Simulation summary

When Si- and Sn-codoped o-HfO2 (Pca2₁), Si at 3.12% and Sn at 3.12% of the cation sublattice (no applied stress, Hf30SiSnO64 quasirandom supercell (one configuration), homogeneous reversal via polar-spacer layer interchange) is calculated with r2SCAN+rVV10 (remark: not checked against measurements; another path to the same state is lower), the ΔE_sw (switching barrier) is 52.5 meV per formula unit.
When polar orthorhombic (Pca21) Hf0.5Zr0.5O2 with Sr on 6.25% of the cation sites and compensating vacancies on 3.12% of the O sites ((001) film at 0% biaxial strain, one quasi-random Hf15Zr15Sr2O62 cell, uniform polarization reversal with oxygen crossing the cation planes, through Pbcm) is calculated with DFT-LDA (remark: not checked against measurements), the ΔE_sw (switching barrier) is 133.5 meV per formula unit, the energy of the polarization-reversed state with respect to the starting state, for a fixed dopant arrangement is 0.4 meV per formula unit and the c-axis spontaneous polarization, half the polarization change on switching is 62.5 μC/cm².
When wurtzite GaN with Zn on 12.5% of the cation sites and Sn on 12.5% of the cation sites (stress-free, one quasi-random Ga36Zn6Sn6N48 cell, uniform polarization reversal through the layered hexagonal structure) is calculated with r2SCAN+rVV10 (remark: not checked against measurements), the ΔE_sw (switching barrier) is 399.8 meV per formula unit, the energy of the polarization-reversed state with respect to the starting state, for a fixed dopant arrangement is -2.5 meV per formula unit and the c-axis spontaneous polarization, half the polarization change on switching is 129.4 μC/cm².
When polar orthorhombic (Pca21) ZrO2 with Ba on 6.25% of the cation sites and compensating vacancies on 3.12% of the O sites ((111) film at -2% biaxial strain, one quasi-random Zr30Ba2O62 cell, lowest unconstrained path found for polarization reversal in 32 formula units) is calculated with DFT-LDA (remark: not checked against measurements; the path passes a structure below both polar states), the ΔE_sw (switching barrier) is 19.1 meV per formula unit.
When polar orthorhombic (Pca21) Hf0.5Zr0.5O2 with Sr on 3.12% of the cation sites and compensating vacancies on 1.56% of the O sites ((111) film at 0% biaxial strain, one quasi-random Zr16Hf15SrO63 cell, uniform polarization reversal with oxygen crossing the cation planes, through Pbcm) is calculated with GGA-PBEsol (remark: not checked against measurements), the ΔE_sw (switching barrier) is 148.9 meV per formula unit, the energy of the polarization-reversed state with respect to the starting state, for a fixed dopant arrangement is 0.6 meV per formula unit and the c-axis spontaneous polarization, half the polarization change on switching is 65.1 μC/cm².
When N-doped Pca2₁ Hf0.5Zr0.5O2 with N substituting on 3.12% of the anion sublattice and compensating O vacancies on 1.56% of O sites ((111) film with ε_xx = ε_yy = 0% in the film plane, one Hf16Zr16O61N2 SQS supercell, all polar units switched together via the tetragonal phase) is calculated with r2SCAN meta-GGA (remark: not checked against measurements), the ΔE_sw (switching barrier) is 51.2 meV per formula unit, the energy of the polarization-reversed state with respect to the starting state, for a fixed dopant arrangement is 11.3 meV per formula unit and the c-axis spontaneous polarization, half the polarization change on switching is 47.9 μC/cm².
We ran HSE06 on r2SCAN+rVV10 geometries on wurtzite GaN co-doped with Mg (8.33% of cation sites) and Ti (8.33% of cation sites) ((0001) thin film, +2% epitaxial strain, one Ga40Mg4Ti4N48 SQS supercell, lowest unconstrained path found for ferroelectric switching of 48 f.u.) (remark: not checked against measurements) and found that its ΔE_sw (switching barrier) is 86.6 meV per formula unit.
When Sr- and Ta-codoped o-ZrO2 (Pca2₁), Sr at 3.12% and Ta at 6.25% of the cation sublattice (stress-free, single Zr29Ta2SrO64 special quasirandom structure, lowest-barrier path found without constraints for polarization reversal in 32 formula units) is calculated with r2SCAN+rVV10 (remark: not checked against measurements), the ΔE_sw (switching barrier) is 32.2 meV per formula unit.
We ran HSE06 on r2SCAN+rVV10 geometries on polar orthorhombic (Pca21) Hf0.5Zr0.5O2 with La on 6.25% of the cation sites, compensating vacancies on 1.56% of the O sites and uncompensated vacancies on 3.12% of the O sites (stress-free, one quasi-random Hf15Zr15La2O61 cell, uniform polarization reversal through the tetragonal structure) (remark: not checked against measurements; the tetragonal structure is distorted) and found that its ΔE_sw (switching barrier) is 59.0 meV per formula unit.
When HfO2 (polar orthorhombic Pca2₁) doped with Y on 12.5% of the cation sublattice and charge-balanced by vacancies on 3.12% of O sites ((001) film with ε_xx = ε_yy = 0% in the film plane, one Hf28Y4O62 SQS supercell, all polar units switched together via the tetragonal phase) is calculated with r2SCAN meta-GGA (remark: not checked against measurements; the tetragonal structure is distorted), the ΔE_sw (switching barrier) is 42.9 meV per formula unit, the energy of the polarization-reversed state with respect to the starting state, for a fixed dopant arrangement is 37.2 meV per formula unit and the c-axis spontaneous polarization, half the polarization change on switching is 36.8 μC/cm².
When Sc- and V-codoped o-HfO2 (Pca2₁), Sc at 3.12% and V at 3.12% of the cation sublattice (stress-free, single Hf30ScVO64 special quasirandom structure, lowest-barrier path found without constraints for polarization reversal in 32 formula units) is calculated with r2SCAN+rVV10 (remark: not checked against measurements), the ΔE_sw (switching barrier) is 52.6 meV per formula unit.
We ran DFT-LDA on polar orthorhombic (Pca21) Hf0.5Zr0.5O2 with Zn on 3.12% of the cation sites and compensating vacancies on 1.56% of the O sites ((001) film at -2% biaxial strain, one quasi-random Zr16Hf15ZnO63 cell, uniform polarization reversal with the polar and spacer layers swapping roles) (remark: not checked against measurements) and found that its ΔE_sw (switching barrier) is 57.3 meV per formula unit, its energy of the polarization-reversed state with respect to the starting state, for a fixed dopant arrangement is 26.1 meV per formula unit and its c-axis spontaneous polarization, half the polarization change on switching is 57.9 μC/cm².
We ran r2SCAN meta-GGA on Sr- and Mo-codoped o-ZrO2 (Pca2₁), Sr at 6.25% and Mo at 6.25% of the cation sublattice (no applied stress, Zr28Sr2Mo2O64 quasirandom supercell (one configuration), homogeneous reversal via polar-spacer layer interchange) (remark: not checked against measurements) and found that its ΔE_sw (switching barrier) is 11.1 meV per formula unit, its energy of the polarization-reversed state with respect to the starting state, for a fixed dopant arrangement is -4.0 meV per formula unit and its c-axis spontaneous polarization, half the polarization change on switching is 43.6 μC/cm².
We ran r2SCAN meta-GGA on HfO2 (polar orthorhombic Pca2₁) doped with Gd on 6.25% of the cation sublattice and charge-balanced by vacancies on 1.56% of O sites ((111) film with ε_xx = ε_yy = +3% in the film plane, one Hf30Gd2O63 SQS supercell, all polar units switched together via the tetragonal phase) (remark: not checked against measurements; the tetragonal structure is no minimum here, so the path may pass by others) and found that its ΔE_sw (switching barrier) is 31.2 meV per formula unit, its energy of the polarization-reversed state with respect to the starting state, for a fixed dopant arrangement is 16.9 meV per formula unit and its c-axis spontaneous polarization, half the polarization change on switching is 34.5 μC/cm².
We ran DFT-LDA on HfO2 (polar orthorhombic Pca2₁) doped with Gd on 12.5% of the cation sublattice and charge-balanced by vacancies on 3.12% of O sites ((111) thin film, in-plane biaxial strain +2%, one Hf28Gd4O62 quasirandom supercell, homogeneous ferroelectric switching along the Pbcm path in which O²⁻ penetrates the cation planes) (remark: not checked against measurements) and found that its ΔE_sw (switching barrier) is 186.5 meV per formula unit, its energy of the polarization-reversed state with respect to the starting state, for a fixed dopant arrangement is 21.7 meV per formula unit and its c-axis spontaneous polarization, half the polarization change on switching is 73.1 μC/cm².
When Zn- and W-codoped o-ZrO2 (Pca2₁), Zn at 6.25% and W at 6.25% of the cation sublattice (no applied stress, one quasirandom Zr28Zn2W2O64 supercell, single-domain homogeneous reversal by way of the T phase (P4_2/nmc)) is calculated with r2SCAN+rVV10 (remark: not checked against measurements), the ΔE_sw (switching barrier) is 26.0 meV per formula unit, the energy of the polarization-reversed state with respect to the starting state, for a fixed dopant arrangement is -3.0 meV per formula unit and the c-axis spontaneous polarization, half the polarization change on switching is 52.2 μC/cm².